## tetragonal beryllium telluride BeTe (space group P4₂/mnm), under uniaxial strain of -2% in the [110] direction
DFT (r2SCAN) results
mean atomic volume: 23.6 Å3/atom

## trigonal Te₄As₃PI₄ (space group P3m1), under uniaxial strain of +1.6% in the [1-100] direction
DFT (LDA) results
calculated min. direct gap: 0.916 eV

## monoclinic Al₂Te₃Se₂ (space group Cm)
DFT-PBEsol results
mean atomic volume: 27.8 Å3/atom

## hexagonal molybdenum zinc indium carbide Mo₄ZnInC₂ (space group P-6m2)
hybrid DFT (HSE06) results
electronic DOS in a window of about ±0.2 eV centered on the Fermi energy: 0.383 states/eV per atom

## hexagonal Hf₄AuSiC₂ (space group P-6m2)
r²SCAN+SOC results
electronic DOS in a window of about ±0.2 eV centered on the Fermi energy: 0.435 states/eV per atom

## orthorhombic magnesium zinc oxide MgZn₂O₃ (space group Imm2)
rigid-ion Morse (force field) results
total energy with respect to the P-3m1 structure: 103.0 meV/atom

## CaSn2S3 (space group P-3m1)
DFT-PBEsol results
elastic constant C13: 47.40 GPa
elastic constant C33: 94.12 GPa
elastic constant C44: 49.74 GPa
Poisson's ratio (Hill): 0.269
aggregate compressional wave velocity VP: 4.930 km/s
transverse elastic wave velocity in the polycrystal: 2.773 km/s

## Ag3SnF7 (space group Cm)
PBEsol+D3 results
mean atomic volume: 13.8 Å3/atom

## monoclinic intermetallic Mg₄Pt₃AuGa₂ (space group C2)
DFT-PBEsol results
electronic DOS in a window of about ±0.4 eV centered on the Fermi energy: 0.314 states/eV per atom

## tetragonal intermetallic TaAg₂Cu₃ (space group P4mm), at p = 8 GPa
r²SCAN+D3(BJ)-ATM results
electronic DOS in a window of about ±0.2 eV centered on the Fermi energy: 0.476 states/eV per atom

## monoclinic barium strontium titanium selenide BaSrTiSe₄ (space group P2₁/m)
r²SCAN+SOC results
mean atomic volume: 30.7 Å3/atom

## cubic intermetallic MoV₂ (space group Fd-3m)
mBEEF results
electronic DOS in a window of about ±0.2 eV centered on the Fermi energy: 0.592 states/eV per atom

## Cu2NiPt (space group P4/mmm)
DFT-PBEsol results
remark: without LO-TO splitting
highest optical phonon frequency at Γ: 253 cm⁻¹

## tetragonal lanthanum nickel phosphide LaNi₂P₂ (space group I4/mmm), fixed ZrNi₂P₂ cell
BEEF-vdW results
lowest q = 0 optical phonon frequency ν_opt (minus sign if imaginary): 184.2 cm⁻¹

## Ca2ScNbO6 (space group R-3)
DFT-PBEsol results
calculated energy gap: 3.31 eV

## hexagonal molybdenum tantalum aluminum carbide MoTaAlC (space group P-6m2)
SCAN+rVV10 results
calculated energy gap: 0.00 eV

## tetragonal Fe₂CrCSn (space group P4/mmm), under uniaxial strain of +1.5% in the [001] direction
mBEEF results
electronic DOS in a window of about ±0.2 eV centered on the Fermi energy: 0.671 states/eV per atom
near-EF spin polarization: -19.40 %
maximum spin magnetic moment on a single atom: 2.667 μB
E(ε) − E(0): 1.945 meV/atom
uniaxial stress (tension positive): 3.216 GPa

## orthorhombic Mo₂BC (space group Amm2)
hybrid DFT (HSE06) results
remark: without LO-TO splitting
highest optical phonon frequency at Γ: 609 cm⁻¹

## tetragonal intermetallic Au₂AgIn₂Sn (space group P-4m2), -1.5% (001) biaxial strain
DFT-PBEsol results
remark: doubtful
E(ε) − E(0): 1.291 meV/atom

## trigonal CdMg₅S₅Se (space group P3m1)
DFT-PBEsol results
calculated min. direct gap: 2.160 eV

## ZrMoSi6 (space group P4/mmm)
BEEF-vdW results
net spin moment: 0.05 μ_B/atom

## orthorhombic ordered PbSe₀.₅Te₀.₅ (space group Pmm2), under uniaxial strain of +1.6% in the [010] direction
DFT (LDA) results
lowest q = 0 optical phonon frequency ν_opt (minus sign if imaginary): -49.23 cm⁻¹

## tetragonal yttrium rhodium cobalt phosphide YRhCoP₂ (space group I-4m2)
SevenNet-0 (machine-learned potential) results
remark: not the ground state
mean atomic volume: 14.8 Å3/atom

## rhombohedral SnTl₂Se₂O₈ (space group R-3m)
DFT (r2SCAN) results
E_f: -0.91 eV per atom

## tetragonal BeAg₂GeO₄ (space group I-4)
DFT-PBEsol results
elastic constant C44: 11.80 GPa
Poisson's ratio (Hill): 0.423
aggregate compressional wave velocity VP: 4.952 km/s
transverse elastic wave velocity in the polycrystal: 1.806 km/s
Debye temperature ΘD from the average sound velocity: 269.3 K

## hexagonal Mg₂CaBN₃ (space group P6₃/mmc), -1.5% (0001) biaxial strain
vdW-DF-cx results
electronic DOS in a window of about ±0.4 eV centered on the Fermi energy: 0.178 states/eV per atom

## rhombohedral intermetallic Rh₂PtCoAl₄ (space group R-3m)
PBEsol+DMFT results
calculated energy gap: 0.00 eV

## MnNiCu (space group I4mm)
DFT-PBEsol results
lowest q = 0 optical phonon frequency ν_opt (minus sign if imaginary): 225.4 cm⁻¹

## tetragonal beryllium silver titanium sulfide BeAg₂TiS₄ (space group I-42m), under uniaxial strain of -3% in the [100] direction
hybrid DFT (HSE06) results
calculated energy gap: 1.94 eV

## Ta2Zr2Ru (space group I4/mmm), on the lattice of Ta2Nb2Ru
hybrid DFT (HSE06) results
electronic DOS in a window of about ±0.2 eV centered on the Fermi energy: 0.794 states/eV per atom

## tetragonal ordered In₂.₅Ga₀.₅S₄ (space group I-4), at p = 4 GPa
DFT (r2SCAN) results
electronic DOS in a window of about ±0.4 eV centered on the Fermi energy: 0.215 states/eV per atom

## tetragonal intermetallic MgZr₃Ti₂ (space group P4/mmm)
DFT (LDA) results
mean atomic volume: 19.8 Å3/atom